Task: estimate the B2GP-PLYP-D3(BJ)//ωB97X-D3(BJ) result for gaseous AlMe2(OtBu) (name: (tert-butoxo)dimethylaluminium) (remark: not checked against measurements; the ion is at best metastable).
Answer: electron affinity (adiabatic) -0.15 eV and VDE of the anion 0.68 eV

Q: What does ωB97X-D3(BJ) give for gaseous Ru(C2Me2)(CO)4⁺ (doublet, cation of: (2-butyne)tetracarbonylruthenium)?
A: The min. Ru-C distance (centre to ligand) is 1.936 Å, the maximum Ru–C distance (central atom to ligand) is 2.459 Å, the smallest C–Ru–C bond angle is 91 deg, the maximum bond angle θ(C-Ru-C) is 171 deg, the smallest C-Ru-C2Me2 angle is 87 degrees and the largest C-Ru-C2Me2 angle is 163 degrees.

Task: estimate the harmonic transition-state theory on r²SCAN+rVV10//rev-vdW-DF2 result for the reaction N2H4* → NH2NH* + H* on Ru(0001) precovered with 0.6 cymene per nm² (1.59 nm² cell, cymene: p-cymene) (remark: the same calculation in rev-vdW-DF2 missed its lab check on clean surfaces' barriers).
Answer: log10 of the forward rate constant in s⁻¹ at 200 °C 5.7, log10 of the forward rate constant in s⁻¹ at 300 °C 7.0, log10 of the forward rate constant in s⁻¹ at 400 °C 8.0 and log10 of the backward rate constant in site⁻¹ s⁻¹ at 300 °C and unit coverages -1.1

Q: What does hybrid DFT (HSE06) give for a Si atom (bonded to 4 O at 1.60 to 1.65 Å; 2.3 Å from the defect's centre; 0.3 Å into the amorphous InGaZnO4 from the interface) at interstitial H (charge +1; 1.8 Å into the amorphous SiO2 from the interface) in a stack of a-SiO2/a-InGaZnO4 stack (remark: one small model of the interface; includes a wider rearrangement of the stack)?
A: The IAO atomic charge of silicon in the electronic ground state is 1.75 e.